[r2SCAN] In2O3 [Ia-3, #206], bixbyite-type, [111] tensile loading, all other stress components relaxed: volume change at 1% tensile strain = 0.4 %, volume change at 2.5% tensile strain = 0.9 %, volume change at 5% tensile strain = 1.8 %, volume change at 7.5% tensile strain = 2.9 %, volume change at 10% tensile strain = 4.1 %, volume change at 12.5% tensile strain = 5.3 %
[r2SCAN] IrAl3 [P63/mmc, #194], Na3As prototype, fully relaxed shear in the (01-10)[2-1-10] slip system: volume strain ε_V under 21% applied shear strain = 3.3 %, volume strain ε_V under 21.9% applied shear strain = 3.6 %
[r2SCAN] AuSn [P63/mmc, #194], NiAs-type, uniaxial tension along [0001], other stress components relaxed: volume change at 1% tensile strain = 0.4 %, volume change at 2.5% tensile strain = 0.9 %, volume change at 5% tensile strain = 1.5 %, volume change at 6.2% tensile strain = 1.7 %, volume change at 6.6% tensile strain = 1.8 %, volume change at 7.5% tensile strain = 1.8 %
[r2SCAN] Si [P63/mmc], hexagonal-diamond structure, in tension along [10-10], other stresses relaxed: volume change at 1% tensile strain = 0.6 %, volume change at 2.5% tensile strain = 1.6 %, volume change at 5% tensile strain = 3.3 %, volume change at 7.5% tensile strain = 5.0 %, volume change at 10% tensile strain = 6.7 %, volume change at 12.5% tensile strain = 8.4 %
[r2SCAN] SiC [F-43m, #216], sheared along [100] on (001), cell otherwise free to relax (remark: past the peak, where the crystal may have given way): volume strain ε_V under 36.8% applied shear strain = -7.7 %
[r2SCAN] ZrO2 [P42/nmc, #137], tetragonal phase, pulled along [100] with every other stress component zero: volume change at 1% tensile strain = 0.3 %
[r2SCAN] RuSi [Pm-3m], in shear on (112) along [11-1], other stresses relaxed: volume strain ε_V under 1.4% applied shear strain = 0.0 %, volume strain ε_V under 3.5% applied shear strain = 0.1 %, volume strain ε_V under 7% applied shear strain = 0.5 %, volume strain ε_V under 10.5% applied shear strain = 1.0 %
[r2SCAN] NiGe [Pnma, #62], MnP structure with b < a < c, sheared on the (010) plane in the [001] direction, remaining stresses relaxed to zero: volume strain ε_V under 10.5% applied shear strain = 1.1 %
[r2SCAN] InP [F-43m, #216], ordered substitutional alloy with Si occupying 1/8 of the In sites, F-43m In7SiP8 cell, zero net charge, [111] tensile loading, transverse and shear stresses relaxed: volume change at 15% tensile strain = 8.6 %, volume change at 15.6% tensile strain = 9.2 %, volume change at 16.2% tensile strain = 9.8 %, volume change at 17.5% tensile strain = 10.8 %, volume change at 20% tensile strain = 13.3 %, volume change at 22.5% tensile strain = 15.6 %
[PBEsol] Co [P63/mmc, #194], relaxed (0001)[1-100] shear, constant hydrostatic P = 4 GPa, stress and strain measured from the pressurized state: volume strain ε_V under 14% applied shear strain = 0.9 %
[r2SCAN] WC [P-6m2], WC-type structure, in tension along [2-1-13], other stresses relaxed: volume change at 1% tensile strain = 0.6 %, volume change at 2.5% tensile strain = 1.5 %, volume change at 5% tensile strain = 3.0 %, volume change at 7.5% tensile strain = 4.6 %, volume change at 10% tensile strain = 6.1 %, volume change at 12.5% tensile strain = 7.6 %
[r2SCAN] CdTe [F-43m, #216], compressed along the [111] axis, cell otherwise free to relax (remark: past the first instability in r2SCAN): dilatation ΔV/V_0 at an applied compressive strain of 26% = -14.2 %, dilatation ΔV/V_0 at an applied compressive strain of 28% = -15.7 %, dilatation ΔV/V_0 at an applied compressive strain of 30% = -17.2 %
[r2SCAN] CaO [Fm-3m, #225], tensile axis ∥ [111], all other σ_ij = 0 (remark: past the first instability in r2SCAN): volume change at 35% tensile strain = 35.2 %, volume change at 37.5% tensile strain = 39.1 %, volume change at 40% tensile strain = 43.2 %, volume change at 42.5% tensile strain = 47.4 %, volume change at 45% tensile strain = 51.8 %, volume change at 47.5% tensile strain = 56.3 %
[r2SCAN] Ru [P63/mmc, #194], ordered substitutional alloy with Ga occupying 1/16 of the Ru sites, P-6m2 Ru15Ga cell, zero net charge, [0001] tensile loading, transverse and shear stresses relaxed (remark: run without spin, though a magnetic state lies lower at the highest stress): volume change at 1% tensile strain = 0.5 %, volume change at 2.5% tensile strain = 1.3 %, volume change at 5% tensile strain = 2.7 %, volume change at 7.5% tensile strain = 4.2 %, volume change at 10% tensile strain = 5.7 %, volume change at 12.5% tensile strain = 7.0 %
[r2SCAN] Mo [Im-3m, #229], ordered alloy formed by replacing 1 out of every 16 Mo atoms with V, uncharged Mo15V ordered cell, symmetry Pm-3m, pulled along [100] under uniaxial stress: volume change at 15% tensile strain = 5.6 %, volume change at 17.5% tensile strain = 5.9 %
[r2SCAN] AlN [P63mc, #186], ordered substitutional alloy with B occupying 1/8 of the Al sites, wurtzite, charge-neutral Al7BN8 supercell, space group P3m1, (10-10)[-12-10] shear, other stress components relaxed (remark: the structure may change to another form before the highest stress): volume strain ε_V under 16.5% applied shear strain = 1.9 %, volume strain ε_V under 20% applied shear strain = 1.6 %, volume strain ε_V under 23.5% applied shear strain = 0.8 %
[r2SCAN] InAs [F-43m, #216], relaxed (111)[11-2] shear, constant hydrostatic P = 4 GPa, stress and strain measured from the pressurized state: volume strain ε_V under 1.4% applied shear strain = 0.0 %, volume strain ε_V under 3.5% applied shear strain = 0.0 %, volume strain ε_V under 7% applied shear strain = -0.1 %, volume strain ε_V under 10.5% applied shear strain = -0.4 %, volume strain ε_V under 14% applied shear strain = -0.6 %, volume strain ε_V under 17.5% applied shear strain = -1.0 %
[r2SCAN] PtAl2 [Fm-3m, #225], fluorite structure, [100] tension superimposed on a constant hydrostatic tension of 2 GPa, other stress components relaxed, stress and strain relative to the hydrostatic state (remark: past the first instability in r2SCAN): volume change at 25% tensile strain = 5.5 %, volume change at 27.5% tensile strain = 6.4 %, volume change at 30% tensile strain = 7.3 %, volume change at 32.5% tensile strain = 8.4 %, volume change at 35% tensile strain = 9.8 %, volume change at 37.5% tensile strain = 11.0 %
[r2SCAN] KTaO3 [Pm-3m], cubic perovskite structure, in shear on (001) along [110], other stresses relaxed (remark: past the first instability in r2SCAN): volume strain ε_V under 28% applied shear strain = 0.0 %, volume strain ε_V under 31.5% applied shear strain = 0.3 %, volume strain ε_V under 35% applied shear strain = 0.7 %, volume strain ε_V under 38.5% applied shear strain = 1.5 %, volume strain ε_V under 42% applied shear strain = 2.6 %, volume strain ε_V under 45.5% applied shear strain = 4.0 %
[r2SCAN] SiO2 [P3121], α-quartz structure, in tension along [2-1-10], other stresses relaxed (remark: past the first instability in r2SCAN): volume change at 27.5% tensile strain = 12.7 %
[r2SCAN+rVV10] BN [P63/mmc, #194], layered hexagonal structure, (0001)[2-1-10] shear, other stresses relaxed: volume strain ε_V under 1.4% applied shear strain = 0.0 %, volume strain ε_V under 3.5% applied shear strain = 0.1 %, volume strain ε_V under 7% applied shear strain = 0.4 %, volume strain ε_V under 8.8% applied shear strain = 0.5 %, volume strain ε_V under 10.5% applied shear strain = 0.7 %, volume strain ε_V under 12.2% applied shear strain = 0.9 %
[r2SCAN] AlAs [F-43m], in tension along [221], other stresses relaxed: volume change at 1% tensile strain = 0.6 %, volume change at 2.5% tensile strain = 1.4 %, volume change at 5% tensile strain = 2.8 %, volume change at 7.5% tensile strain = 4.2 %, volume change at 10% tensile strain = 5.6 %, volume change at 12.5% tensile strain = 6.9 %
[r2SCAN] W [Im-3m, #229], ordered substitutional alloy with Ge occupying 1/16 of the W sites, uncharged W15Ge ordered cell, symmetry Pm-3m, pulled along [100] under uniaxial stress: volume change at 15% tensile strain = 4.2 %, volume change at 16.2% tensile strain = 4.3 %, volume change at 17.5% tensile strain = 4.3 %
[r2SCAN] GaAs [F-43m, #216], ordered substitutional alloy with Bi occupying 1/8 of the As sites, F-43m Ga8As7Bi cell, zero net charge, [111] tensile loading, transverse and shear stresses relaxed: volume change at 1% tensile strain = 0.7 %, volume change at 2.5% tensile strain = 1.7 %, volume change at 5% tensile strain = 3.5 %, volume change at 7.5% tensile strain = 5.3 %, volume change at 10% tensile strain = 7.4 %, volume change at 12.5% tensile strain = 9.5 %
[r2SCAN] Ga2O3 [R-3c, #167], corundum prototype, shear system (0001)[2-1-10], all other strains free to relax: volume strain ε_V under 1.4% applied shear strain = 0.0 %, volume strain ε_V under 3.5% applied shear strain = 0.1 %, volume strain ε_V under 7% applied shear strain = 0.4 %, volume strain ε_V under 10.5% applied shear strain = 0.9 %, volume strain ε_V under 12.2% applied shear strain = 1.3 %, volume strain ε_V under 14% applied shear strain = 1.8 %
[r2SCAN+rVV10] P [Cmce, #64], A17 structure with a shortest and b longest, pulled along [100], remaining stresses zero: volume change at 1% tensile strain = 0.1 %, volume change at 2.5% tensile strain = 0.1 %, volume change at 5% tensile strain = -0.3 %, volume change at 7.5% tensile strain = -1.3 %, volume change at 10% tensile strain = -2.4 %, volume change at 12.5% tensile strain = -3.2 %